First-principles data

Formula, Space group, Case, Functional, Remark, Surface energy γ [J/m2]
AlAs2In2N, P3m1, "(11-20) surface, 7.9 Å slab", SG4, doubtful: it includes the strain energy of another functional's geometry, 0.48